| formula | space group | system | theory | remark | result |
|---|---|---|---|---|---|
| H2 adsorbed on Si-terminated TiSi(210) (axes b < c < a) | - | - | r2SCAN+rVV10//rev-vdW-DF2 | the same calculation in rev-vdW-DF2 missed its lab check | adsorption energy ΔE_ads (exothermic negative) -0.42 eV |
| WF₆ on beta-Si₃N₄ (0001) having 6.0 OH/nm² plus 6.0 NH/nm² | - | adsorbed as the whole molecule, 0.67 per square nanometre | RPBE-D3//r2SCAN+rVV10 | not checked against measurements; the surface is metastable, as it has a lower form; a bond of the surface opens | adsorbate binding energy E_b (more negative = stronger binding) -0.15 eV |
| hydroxylated bixbyite Y₂O₃(111) with a bridging OH coverage of 3.1 per nm², in which 2.1 OH per nm² have been replaced by Cl | - | 1.94 nm² surface cell | r2SCAN+rVV10 | - | initial mean Bader charge of surface Y later bonded to 1 added Cl 2.23 e; final-state mean Bader charge of surface yttrium bonded to 1 added Cl 2.21 e; avg. Y-O back bond length, surface before modification, intact bonds, surface Y with 1 added Cl 2.276 Å; average length of the unbroken Y–O back bonds after surface modification, for surface Y atoms with 1 added Cl attached 2.265 Å |
| rock-salt ZnO doped with 25 at.% Mg (cation basis) | - | fully relaxed Zn₃₆Mg₁₂O₄₈ supercell, one special quasi-random structure | r2SCAN+rVV10 | this method missed its lab check | relative energy with respect to the wurtzite phase 50.0 meV per formula unit |
| gaseous WI3 | - | N₂ bath gas at 100 Pa, reactant at 10 Pa | unimolecular rate theory on ωB97M-V//PBE0-D3(BJ) | this method missed its lab check on main-group rates | upper-limit log10 k_tot (k_tot in s⁻¹), single-step unimolecular dissociation, all channels, 100 °C -24.7; upper-limit log10 k_tot (k_tot in s⁻¹), single-step unimolecular dissociation, all channels, 200 °C -17.0; upper-limit log10 k_tot (k_tot in s⁻¹), single-step unimolecular dissociation, all channels, 300 °C -12.0; upper-limit log10 k_tot (k_tot in s⁻¹), single-step unimolecular dissociation, all channels, 400 °C -8.6; temperature at which the maximum estimate of the total one-step unimolecular dissociation rate reaches 0.01 s⁻¹ 760 °C |
| thermal ALD, film: RuAl, starting surface: RuAl(100), Al-terminated, pulse sequence: RuF₅, AlCl₃, H₂ | - | doses: 10 Pa for 2 s then 100 Pa for 10 s then 100 Pa for 10 s, with 5 s purges | a mean-field microkinetic model on optB88-vdW//rev-vdW-DF2 (worse than guessing on published processes) | this model missed its lab check; saturation is unsure, as dense layers rebuild the surface; no growth of RuAl, with solid AlF3 favoured; that may be false, as this functional puts deposition too far uphill | net number of Al atoms deposited per unit area per cycle at 100 °C 0.00 atoms/nm²; net number of Ru atoms deposited per unit area per cycle at 100 °C 0.00 atoms/nm²; net number of Al atoms deposited per unit area per cycle at 200 °C 0.00 atoms/nm²; net number of Ru atoms deposited per unit area per cycle at 200 °C 0.00 atoms/nm² |
| Zn(OH)⁻ + OH channel of dissociative attachment to Zn(OH)₂ in the gas phase | - | - | ωB97M-V//ωB97X-D3(BJ) | not checked against measurements | thermochemical reaction threshold ΔE(0 K) 2.63 eV |
| reaction N2H4* → 2 NH2* on Ir(111) precovered with 1.2 (MeCp) per nm² | - | surface cell area 1.61 nm² | harmonic transition-state theory on RPBE//rev-vdW-DF2 | any barrier to entering the layer is left out | log10(reaction probability per collision from the gas) at 300 °C, site blocking by the layer ignored -2.8 |
| monoclinic ZrO₂ | - | interstitial La (Laᵢ) diffusion, path: the lowest for long-range travel along one line, charge +3 | GGA-PBEsol | a rival form or path lies close; not checked against measurements | lowest principal value of the elastic dipole difference, saddle point minus orientation-averaged ground state (positive = expansive) -12.5 eV; ΔP_2 (ΔP_1 ≤ ΔP_2 ≤ ΔP_3), principal values of the saddle-point elastic dipole minus the orientation-averaged ground-state dipole, positive = expansive -8.2 eV; largest eigenvalue of ΔP_ij = P_ij(saddle) − ⟨P_ij(ground state)⟩ averaged over orientations (positive for lattice expansion) 1.4 eV |
| bare m-HfO₂(-111) surface | - | top Hf atom (originally bonded to 6 O) carrying 1 acnac (the surface has 1 H on its O atoms; acnac = 4-iminopent-2-en-2-olate), 1.31 nm² surface cell | r2SCAN+rVV10 | - | Hf Bader charge 2.77 e; Q_Bader(ligands, total) -0.66 e; Δz of the Hf atom (positive outward) 0.10 Å; smallest bond length linking the hafnium atom to the surface 2.10 Å; CN of Hf to the surface (remaining bonds, excluding ligands) 6 |
| low quartz (SiO₂) | - | B replacing Si paired with an O monovacancy (B_{Si}–V_{O}), overall spin moment 0 μB when the defect charge is +1, 1 μB when it is 0, metastable arrangement when it is 0 | HISS | this method missed its lab check | transition level ε(+1/0) measured from the VBM 5.98 eV; donor ionization energy (+1/0) 2.99 eV |
| amorphous InGaZnO4 of low density (4.75 g/cm³) | - | Ga atom (bonded to 5 O at 1.90 to 2.17 Å), defect-free, quenched sample 5 | HSE06 on r2SCAN geometries | such values missed their lab check; a learned potential made the glass | ⁷¹Ga quadrupolar coupling constant C_Q -16.3 MHz |
| CH adsorbed on Ru(10-15) | - | - | optB88-vdW//rev-vdW-DF2 | the same calculation in rev-vdW-DF2 missed its lab check | ΔE_f [CH₄(g)/H₂(g) reference] 0.51 eV |
| dissociative attachment process e + TeF₄ → F + TeF₃⁻ in the gas phase | - | - | CCSD(T)//ωB97X-D3(BJ) | not checked against measurements | thermochemical reaction threshold ΔE(0 K) 1.51 eV |
| pristine W(110) | - | Cl atom (bonded to 3 W of the surface) of reacted TaCl5 (split into Cl4Ta (on W) and Cl (on W)), at a coverage of 0.88/nm² | RPBE ΔSCF on r2SCAN+rVV10 geometries | its lab check passed, but had no case like this; other products may be lower | Cl 2p3/2 core-level binding energy (CLBE, Fermi-level reference, aligned to one measured peak) 199.57 eV |
| amorphous In-Zn-O with In:Zn = 1:3 | - | Zn atom (neighbours O at 1.93, 2.04, 2.12 and 2.15 Å; H at 1.77 Å; nearest metal Zn at 2.66 Å; 1.77 Å from the defect) at interstitial H (charge -1; as H on metal; nearest metals Zn at 1.8 Å, Zn at 1.9 Å, In at 2.1 Å, Zn at 2.9 Å and Zn at 3.0 Å) | HSE06 on r2SCAN geometries | such values missed their lab check; a learned potential made the glass; usually not the lowest form at this charge; the sign means little, as η is near 1 | C_Q(⁶⁷Zn) 7.7 MHz; quadrupole asymmetry parameter η 0.89 |
| V_O defect in the TaC(001)–m-HfO₂(001)–TaC(001) sandwich | - | site in the monoclinic-phase HfO₂ film with 3 Hf bonds, 4.7 Å from the electrode's outermost plane at interface 2, 7.5×10¹³ cm⁻² | HSE | one site in one model; not checked against measurements | E_f at the electrode's E_F (O₂ molecule reference) 5.78 eV; energy cost of moving oxygen from this site to an interstitial site deep in the electrode (negative when favourable) 7.27 eV; O scavenging energy, site to pre-existing electrode C vacancy (negative if favorable) 3.49 eV; ΔE for O transfer from this site to the nearest interface (negative = exothermic) 1.14 eV |
| cubic SiC (3C, F-43m) with 3.12% of the silicon atoms replaced by tin (1.5×10²¹ cm⁻³) | - | neutral dopants in a periodic supercell, undoped r2SCAN lattice parameters, without SOC | HSE06 on r2SCAN geometries | this method missed its lab check | calculated bandgap shift upon doping, measured between the host-like band edges -0.005 eV |
| gas-phase reaction Al(CH3)3 + SiF(OSiH3)3 → Al(CH3)2F + Si(CH3)(OSiH3)3 | - | second reactant: a molecular model of a fluoride; surface modeled: silica | transition-state theory with Eckart tunneling on ωB97M-V//ωB97X-D3(BJ) | not checked against measurements | log10 of the bimolecular rate constant in cm³/(molecule·s) at 100 °C (high-pressure limit) -22.5; log10 of the bimolecular rate constant in cm³/(molecule·s) at 200 °C (high-pressure limit) -21.1; log10 of the bimolecular rate constant in cm³/(molecule·s) at 300 °C (high-pressure limit) -20.2; log10 of the bimolecular rate constant in cm³/(molecule·s) at 400 °C (high-pressure limit) -19.4 |
| scission of chemisorbed Ti(CH₃NCH₂) into adsorbed Ti and adsorbed CH₃NCH₂ on Si/Ti-terminated Ti₅Si₃(0001) | - | - | optB88-vdW//rev-vdW-DF2 | the same calculation in rev-vdW-DF2 missed its lab check; its magnetic state may differ from rev-vdW-DF2's | transition-state energy relative to the adsorbed reactant 0.66 eV |
| the aqueous cleavage of the Si-O bond of Si(CH3)2F-OSiH3 (a cluster model of a low-k organosilicate) by water | - | 3 further explicit waters, in pure water, associative path | PBE0-D3(BJ)/SMD//B3LYP-D4 | this method missed its lab check; the change with temperature is unreliable; a lower path may exist | log10 of the per-bond transition state theory rate in s⁻¹ at 80 °C in pure H2O -3.9; log10 of the per-bond transition state theory rate in s⁻¹ at 160 °C in pure H2O -2.5 |
| polar orthorhombic (Pca21) Hf0.5Zr0.5O2 with Er on 12.5% of the cation sites and compensating vacancies on 3.12% of the O sites | - | stress-free, one quasi-random Hf14Zr14Er4O62 cell, single domain, axis 1 the long one and 3 along the polarization as counted from fluorite | r²SCAN | not checked against measurements; functionals disagree widely | e33 piezoelectric coefficient -0.54 C m⁻² |
| Mo(110), with half a layer of O in threefold hollows (2×1) | - | surface Mo atom (bonded to O and 10 Mo, and to S of the adsorbate; 1.1 Å below the adsorbate-free surface's top heavy atom) beside intact adsorbed EtSH, coverage 0.89 per nm² | r2SCAN+rVV10 | at best metastable, as a reacted form is lower | d_Mo-O 2.08 Å; shortest Mo-Mo bond distance 2.64 Å; length of the longest molybdenum–molybdenum bond 3.19 Å; distance from surface Mo to the bonded S atom of the adsorbate 2.45 Å |
| Pt | Fm-3m | free-standing 0.23 nm thick (111) film, 1 atomic layer, 300 K, current along [1-21] | GGA-PBEsol | not checked against measurements | ballistic conductance per unit width at E − E_F = -0.2 eV 9.89 G₀/nm; ballistic conductance per unit width at E − E_F = -0.1 eV 8.18 G₀/nm; ballistic conductance per unit width at E − E_F = +0.1 eV 6.90 G₀/nm; ballistic conductance per unit width at E − E_F = +0.2 eV 6.31 G₀/nm |